Crystal, Case, Functional, Remark, Result
"H₂S adsorbed on hydroxylated rutile SnO₂(110), with 4.7 terminal OH and 4.7 bridging OH per nm²", "molecular adsorption, coverage 0.78 nm⁻²", r2SCAN+rVV10, not checked against measurements; depends on the slab's thickness, adsorption energy (negative if bound) -0.37 eV
NO adsorbed on the MeCp-precovered Ir(111) surface (1.9 MeCp/nm²), slab area 1.61 × 10⁻¹⁴ cm² per cell, optB88-vdW//rev-vdW-DF2, the same calculation in rev-vdW-DF2 missed its lab check on clean surfaces, adsorption energy (negative if bound) -2.24 eV
SiF₄ adsorbate on a hydroxylated α-Al₂O₃(0001) surface with a bridging OH coverage of 15.3 per nm², "molecular adsorption, coverage 0.73 nm⁻²", rev-vdW-DF2//r2SCAN+rVV10, not checked against measurements; a bond of the surface opens, adsorption energy (negative if bound) -0.63 eV
"RuCp2 adsorbed on Si(100)-(2×1), with one H on each dimer atom", "coverage 0.85 per nm², intact", ωB97M-V//r2SCAN+rVV10, not checked against measurements, adsorption energy (negative if bound) -0.64 eV
"CH₄ on MnP-type RhSi(011), Si-terminated, in the b < a < c axis setting", -, rev-vdW-DF2, this method missed its lab check, adsorption energy (negative if bound) -0.15 eV
AlCl₃ on the bare GaN(101̄0) surface, "molecular adsorption, coverage 1.01 nm⁻²", r2SCAN+rVV10, "not checked against measurements; counts from the monomer, though the vapour can be largely dimers; at best metastable, as a reacted form is lower in r2SCAN+rVV10", adsorption energy (negative if bound) -3.46 eV
SiI₃CH₃/Mo₃Si(110) (Si-terminated), -, r2SCAN+rVV10//rev-vdW-DF2, the same calculation in rev-vdW-DF2 missed its lab check, "adsorption energy (negative if bound) -2.09 eV; formation energy (against CH4(g), SiH4(g), HI(g) and H2(g)) -4.12 eV"
PEt3 adsorbed on α-cristobalite SiO2(101) with 4.9 single silanols per nm², "molecular adsorption, coverage 0.61 nm⁻²", HSE06-D3//r2SCAN+rVV10, the same calculation in r2SCAN+rVV10 missed its lab check, adsorption energy (negative if bound) -0.96 eV
TMA adsorbed on Cl-terminated Ge(111) with one Cl per outermost Ge atom, "molecular adsorption, coverage 0.80 nm⁻²", r2SCAN+rVV10, "not checked against measurements; counts from the monomer, though the vapour can be largely dimers", adsorption energy (negative if bound) -0.37 eV
CH3NH2 adsorbed on Si-terminated ZrSi2(021) (axes c < a < b), -, optB88-vdW//rev-vdW-DF2, the same calculation in rev-vdW-DF2 missed its lab check, "adsorption energy (negative if bound) -1.10 eV; formation energy (against CH4(g), NH3(g) and H2(g)) -0.07 eV"
MoOBr₂ adsorbed on tetragonal MoSi₂(110) with mixed Mo/Si termination, -, rev-vdW-DF2, this method missed its lab check, "adsorption energy (negative if bound) -4.86 eV; formation energy (against Mo(s), HBr(g), H2O(g) and H2(g)) -3.94 eV"
CH₃NCH₂ on Si-terminated tetragonal WSi₂(112), -, r2SCAN+rVV10//rev-vdW-DF2, the same calculation in rev-vdW-DF2 missed its lab check; the surface itself rearranges, "adsorption energy (negative if bound) -1.87 eV; formation energy (against CH4(g), NH3(g) and H2(g)) 1.62 eV"
WOCl₄ on Ru(0001) with one hcp-hollow O per four surface Ru atoms in a (2×2) arrangement, "molecular adsorption, coverage 0.99 nm⁻²", rev-vdW-DF2, "not checked against measurements; at best metastable, as a reacted form is lower in r2SCAN+rVV10", adsorption energy (negative if bound) -2.61 eV
"N₂O/H:4H-SiC(0001), with each top-layer Si bonded to a single H", "molecular adsorption, coverage 1.02 nm⁻²", r2SCAN+rVV10, "not checked against measurements; at best metastable, as a reacted form is lower in r2SCAN+rVV10", adsorption energy (negative if bound) -0.13 eV
PH₃ adsorbate on a clean CoSi₂(111) substrate ending in a Si/Co/Si trilayer, "molecular adsorption, coverage 0.91 nm⁻²", vdW-DF2, not checked against measurements, adsorption energy (negative if bound) -0.73 eV
SiI₃N(CH₃)₂/Mo₅Si₃(110) (Si-terminated), -, RPBE//rev-vdW-DF2, the same calculation in rev-vdW-DF2 missed its lab check, "adsorption energy (negative if bound) 0.28 eV; formation energy (against CH4(g), NH3(g), SiH4(g), HI(g) and H2(g)) 0.50 eV"
N adatom on clean Ta(110), adsorbate density 0.81 nm^-2, vdW-DF2, the same calculation in r2SCAN+rVV10 missed its lab check, adsorption energy (negative if bound) -7.75 eV; adsorption energy (against half a free N2 molecule) -2.63 eV
"XeF2 adsorbed on AlN(0001), with NH2 on three in four of the top Al atoms and NH3 on the rest", "coverage 1.00 per nm², intact", RPBE-D3//r2SCAN+rVV10, "not checked against measurements; the slab has an unscreened polarization field; at best metastable, as a reacted form is lower in r2SCAN+rVV10", adsorption energy (negative if bound) -0.29 eV
OH on TiN(111) with the next N layer replaced by a full layer of O, "molecular adsorption, coverage 1.08 nm⁻²", r2SCAN+rVV10, not checked against measurements; an idealized termination; a bond of the surface opens, adsorption energy (negative if bound) -3.87 eV
MoO₂Cl₂ on a fluorinated β-Ga₂O₃(010) slab with 2.9 terminal and 8.7 bridging F per square nanometre, "molecular adsorption, coverage 0.73 nm⁻²", rev-vdW-DF2//r2SCAN+rVV10, "not checked against measurements; the surface is metastable, as it has a lower form", adsorption energy (negative if bound) -1.29 eV
CH4 adsorbed on Co/Si-terminated CoSi(100), -, rev-vdW-DF2, this method missed its lab check, adsorption energy (negative if bound) -0.22 eV
"OH adsorbed on hydroxylated monoclinic HfO2(-111), with 2.3 terminal OH, 2.3 bridging OH and 2.3 H2O per nm²", "molecular adsorption, coverage 0.76 nm⁻²", r2SCAN+rVV10, not checked against measurements, adsorption energy (negative if bound) -1.47 eV
CH₂CCHCCH adsorbed on the Ni/Si-terminated NiSi(111) surface, -, r2SCAN+rVV10//rev-vdW-DF2, the same calculation in rev-vdW-DF2 missed its lab check, adsorption energy (negative if bound) -4.87 eV; formation energy (against CH4(g) and H2(g)) 5.47 eV
CH₃NH₂/Mo(110), -, optB88-vdW//rev-vdW-DF2, the same calculation in rev-vdW-DF2 missed its lab check, "adsorption energy (negative if bound) -1.30 eV; formation energy (against CH4(g), NH3(g) and H2(g)) -0.27 eV"